{"formula": "Zr2Ti2CrN5", "sg": "Immm", "xc": "rSCAN", "magnetic moment [μ_B/atom]": 0.29}
{"formula": "triclinic GeIn₈O₁₆Si", "sg": "P-1", "case": "at a pressure of 2 GPa", "xc": "PBEsol", "maximum distance from O to its first-shell neighbors [angstrom]": 2.296, "ΔV/V [%]": -2.738}
{"formula": "NaMnVF6", "sg": "P42nm", "xc": "PBEsol", "density of states within about 0.4 eV of the Fermi energy [states/eV per atom]": 0.458, "electron spin polarization in an energy window around E_F [%]": 100, "maximum site-projected spin moment [Bohr magnetons]": 4.110}
{"formula": "2H-GeSi", "xc": "Tersoff (force field)", "shear modulus (VRH average) [GPa]": 56.95, "VRH Young's modulus [GPa]": 140.1, "energy difference ΔE with respect to the P3m1 phase [meV per atom]": -0.57}
{"formula": "TaWSe2S2", "case": "sheet", "xc": "PET-OMat-S (machine-learned potential)", "formation enthalpy [eV per atom]": -0.82}
{"formula": "tetragonal Co₇Fe₈Ni", "sg": "P4/mmm", "case": "(001) biaxial strain, ε = -3%", "xc": "PBE", "theoretical energy band gap [eV]": 0.00}
{"formula": "trigonal AlAs₂In", "sg": "P3m1", "xc": "GLLB-SC", "electron effective mass [mₑ]": 0.08}
{"formula": "triclinic Br₇FTaY", "sg": "P1", "xc": "SevenNet-l3i5+D3(BJ) (machine-learned potential)", "formation enthalpy [eV per atom]": -1.71}
{"formula": "Cd5S3Te2", "sg": "I-4m2", "xc": "PBEsol+D3(BJ)", "atomic volume [Å³ per atom]": 27.7}
{"formula": "hexagonal AlGaIn₂O₆", "sg": "P-6m2", "case": "+3% uniaxial deformation along [0001]", "xc": "PBE", "a-axis length [angstrom]": 3.297, "c [angstrom]": 12.47, "density [g/cm3]": 5.974, "mean nearest-neighbour (NN) spacing [angstrom]": 2.001, "distance from indium to the closest atom in its first coordination shell [angstrom]": 2.211, "maximum distance from In to its first-shell neighbors [angstrom]": 2.211}
{"formula": "monoclinic BaPb₄Sr₃", "sg": "Cm", "case": "(001) biaxial strain, ε = +1%", "xc": "PET-MAD-S 1.6 (machine-learned potential)", "atomic volume [Å³ per atom]": 38.8}
{"formula": "orthorhombic Co₈NiTaTi₂", "sg": "Pmm2", "xc": "PBEsol", "remark": "doubtful: it includes the strain energy of another functional's geometry", "formation enthalpy [eV per atom]": -0.28}
{"formula": "monoclinic Bi₂Cd₂O₇", "sg": "C2/m", "xc": "PBE", "remark": "without LO-TO splitting", "highest Γ-point phonon frequency [cm-1]": 680}
{"formula": "trigonal Mo₂W", "sg": "P-3m1", "case": "(0001) biaxial strain, ε = +1%", "xc": "PBEsol", "atomic volume [Å³ per atom]": 15.7}
{"formula": "hexagonal CNNbTa", "sg": "P6₃mc", "case": "(0001) biaxial strain, ε = +1.6%", "xc": "PET-OMat-S (machine-learned potential)", "energy difference ΔE with respect to the unstrained lattice [meV per atom]": 8.977, "avg. in-plane stress (+ = tension) [GPa]": 7.791}
{"formula": "monoclinic Ge₃N₈Si₂Sn", "sg": "Pm", "case": "(001) biaxial strain, ε = +1.5%", "xc": "PET-OMat-S (machine-learned potential)", "energy difference ΔE with respect to the unstrained lattice [meV per atom]": 4.475, "avg. in-plane stress (+ = tension) [GPa]": 3.720}